Crystal	Symmetry	Case	Method	Result
ordered Al0.75Ga0.25P	#215	-0.8% biaxial strain in the (111) plane	GFN1-xTB (tight binding)	strain energy Es 1.271 meV/atom; average in-plane stress (σxx + σyy)/2 (tensile > 0) -1.238 GPa
α-quartz SiO2	P3221	-2% biaxial strain in the (0001) plane	non-SCC DFTB (tight binding)	strain energy Es 2.466 meV/atom; average in-plane stress (σxx + σyy)/2 (tensile > 0) -1.673 GPa
SeSn3Te2	#164	-2.25% biaxial strain in the (0001) plane, other dimensions held	PBE	strain energy Es 10.58 meV/atom; average in-plane stress (σxx + σyy)/2 (tensile > 0) -2.515 GPa
GeN8Si2Sn3	#6	+0.8% biaxial strain in the (010) plane	SevenNet-0 (machine-learned potential)	strain energy Es 1.605 meV/atom; average in-plane stress (σxx + σyy)/2 (tensile > 0) 2.281 GPa
MgO3Zn2	#44	+2.4% uniaxial strain along [001]	vdW-DF2	strain energy Es 1.509 meV/atom; uniaxial stress (+ tensile, − compressive) 1.607 GPa
S4SnTi	#74	+2% uniaxial strain along [100], other dimensions held	PET-OMAD-S (machine-learned potential)	strain energy Es 2.351 meV/atom; uniaxial stress (+ tensile, − compressive) 1.740 GPa
ordered GaAs0.875P0.125	#156	-1.6% biaxial strain in the (0001) plane	PBEsol	strain energy Es 6.274 meV/atom; average in-plane stress (σxx + σyy)/2 (tensile > 0) -2.895 GPa
HfN4Si2	#9	-1.2% uniaxial strain along [100]	PET-OMAD-S (machine-learned potential)	strain energy Es 1.295 meV/atom; uniaxial stress (+ tensile, − compressive) -3.192 GPa